compound & system & functional & ⁶⁹Ga quadrupolar coupling constant C$_{Q}$ [MHz] & local spin population from Voronoi analysis [electrons] \\
\hline
hexagonal GaN & Mn substituting for Ga paired with In substituting for Ga, charge +2, spin 1, about C1 symmetry, nucleus: Ga with 4 N at 1.92 to 2.04 Å, 3.19 Å from the atom with the most spin & r2SCAN on HSE06 geometries & 27.9 & 0.009 \\
β-Ga$_{2}$O$_{3}$ & F substituting for O paired with Ca substituting for Ga, charge +1, spin 1/2, on the O site with 3 Ga at a mean 1.91 Å and the Ga site with 6 O at a mean 2.00 Å, about C1 symmetry, nucleus: Ga with 4 O at 1.80 to 1.90 Å, 1.9 Å from the atom with the most spin & DD-PBE0 on HSE06 geometries & 35.9 & -0.005 \\